Computed values

When interstitial O near the interface of SiO2 on Si0.5Ge0.5(001) strained to Si (0.3 Å into the amorphous SiO2 from interface 1, bonded to 2 Si at charge 0, bonded to 2 Si at charge -2) is calculated with TASK (remark: one site in one model; shallow levels aren't counted), the stable charge across the gap of Si0.5Ge0.5 is 0.00 e.